Simulation summary

DFT-r2SCAN gives ScAl4N5 (I-4m2) (-0.75% uniaxial strain along [100]) a lattice constant c of 22.55 Å, a density of 3.327 g/cm³, a mean distance to the nearest neighbour of 1.917 Å, a shortest distance from Sc to its first shell of neighbours of 2.066 Å, a longest distance from Sc to its first shell of neighbours of 2.068 Å and a mean transverse strain of 0.184 %.